DFT results

crystal, symmetry, case, method, result
KSi3P3, Pnma, -, PBE, CBM effective mass 0.35 m_e
rhombohedral Al1 Ga1 O3, "R32, No. 155", -, PBEsol, V/N 9.1 Å³ per atom
Cd2ZnS2Se, P3m1, "(11-20) surface, 4.1 Å film", PBE, electron affinity 3.79 eV
trigonal Al1 C1 Hf1 Ta1, "P-3m1, No. 164", -, PBEsol, density of states N(E) averaged over approximately EF ± 0.4 eV 0.326 states/eV per atom
orthorhombic Mo1 P3 Ta1 W1, "Amm2, No. 38", "point defect W_Mo^0, periodic cell with 30 atoms", PBEsol, density of states N(E) averaged over approximately EF ± 0.4 eV 0.409 states/eV per atom
Ga, -, "(010) film, about 12 Å thick", PBE+D3(BJ), density of states N(E) averaged over approximately EF ± 0.2 eV 0.563 states/eV per atom
orthorhombic Ag2O3 (silver sesquioxide), "Fdd2, No. 43", "(010) slab, 9.7 Å thick layer", PBE, specific surface energy 0.98 J m-2
CdZnV2O7, C2, -, PET-OMat-S (machine-learned potential), V/N 13.8 Å³ per atom